First-principles data

Calculations on Pb4CdSeTe4 (space group I4/mmm) with GFN1-xTB (tight binding) yield a bulk modulus K of 82 GPa. Calculations on orthorhombic Hf₃Rh (space group No. 63) (on the lattice of Ti3Rh) with DFT (r2SCAN) yield a bulk modulus K of 284 GPa. With PET-OMat-S (machine-learned potential), we obtain for orthorhombic IrPtCuAl₃ (space group No. 65) a bulk modulus K of 167 GPa. Calculations on NbMo2CrN4 (space group P3m1) with MACE-MPA-0 (machine-learned potential) yield a bulk modulus K of 371 GPa. Calculations on orthorhombic Ti₅Ir (space group No. 65) with PET-OMAD-S (machine-learned potential) yield a bulk modulus K of 135 GPa. With SevenNet-0 (machine-learned potential), we obtain for W2AlC (space group P63/mmc) a bulk modulus K of 197 GPa. Calculations on tetragonal Ti₂Mn₂Ir₂GaAl (space group No. 115) with DFT (PBEsol) yield a bulk modulus K of 224 GPa. With DFT (r2SCAN), we obtain for In2Se (space group P-3m1) a bulk modulus K of 29 GPa. Calculations on tetragonal Sr₂Sn₂SeS₃ (space group No. 139) with PET-MAD-S 1.6 (machine-learned potential) yield a bulk modulus K of 52 GPa. With DFT (PBEsol), we obtain for rhombohedral Hf₃Zr₃PtCu (space group No. 146) a bulk modulus K of 131 GPa. With PET-OMat-S (machine-learned potential), we obtain for orthorhombic LaCrB₄ (space group No. 65) a bulk modulus K of 176 GPa. With PET-MAD-S 1.6 (machine-learned potential), we obtain for orthorhombic BaSrAl₄Se₄Te₄ (space group No. 21) a bulk modulus K of 27 GPa. With DFT (r2SCAN), we obtain for monoclinic Ag₂HgSnSe₃Te (space group No. 8) a bulk modulus K of 45 GPa. Calculations on orthorhombic Hf₂ZrNi₄Si₄ (space group No. 71) with MACE-MPA-0 (machine-learned potential) yield a bulk modulus K of 172 GPa. Calculations on ZrCo2In (space group Fm-3m) with DFT (PBEsol) yield a bulk modulus K of 168 GPa. With MACE-MPA-0 (machine-learned potential), we obtain for tetragonal Ti₂MnFeCu₂Al₂ (space group No. 115) a bulk modulus K of 124 GPa. Calculations on monoclinic Sc₃Pd₄Zn₂ (space group No. 12) with DFT (r2SCAN) yield a bulk modulus K of 114 GPa. With BEEF-vdW, we obtain for tetragonal ScNi₂InN (space group No. 123) a bulk modulus K of 125 GPa. Calculations on orthorhombic TaW₅Mo (space group No. 42) with EAM (force field) yield a bulk modulus K of 286 GPa. With r2SCAN+D3(BJ), we obtain for monoclinic C₇H₃F₂P (space group No. 11) a bulk modulus K of 8 GPa. With MACE-MPA-0 (machine-learned potential), we obtain for HfFeSi (space group P4/nmm) a bulk modulus K of 151 GPa. With DFT (r2SCAN), we obtain for rhombohedral SrScS₂ (space group No. 166) (on the lattice of CaScS2) a bulk modulus K of 108 GPa. With DFT (PBEsol), we obtain for Pb4SbBr5 (space group C2/m) a bulk modulus K of 14 GPa. Calculations on orthorhombic Cu₂SiTe₃ (space group No. 44) with DFT (PBEsol) yield a bulk modulus K of 62 GPa. Calculations on tetragonal CoPtAgAl₃ (space group No. 139) with PET-OMat-S (machine-learned potential) yield a bulk modulus K of 125 GPa. Calculations on orthorhombic Na₂HgSnS₂Te₂ (space group No. 42) with PET-MAD-S 1.6 (machine-learned potential) yield a bulk modulus K of 28 GPa. Calculations on Ag2CoSnS4 (space group I-4) with DFT (PBEsol) yield a bulk modulus K of 69 GPa. With hybrid DFT (HSE06), we obtain for rhombohedral CsIrS₂ (space group No. 160) a bulk modulus K of 76 GPa. With rigid-ion Morse (force field), we obtain for monoclinic BaSrZn₄O₆ (space group No. 12) (remark: doubtful: it relaxed to a cell whose proportions differ from the given one's by over 8%) a bulk modulus K of 65 GPa. With DFT (r2SCAN), we obtain for cubic NbNi₇ (space group No. 225) (remark: doubtful) a bulk modulus K of 218 GPa. With PET-OMat-S (machine-learned potential), we obtain for orthorhombic CoPdZnO₄ (space group No. 74) a bulk modulus K of 159 GPa. With hybrid DFT (HSE06), we obtain for Fr3HCl2 (space group P-3m1) a bulk modulus K of 11 GPa.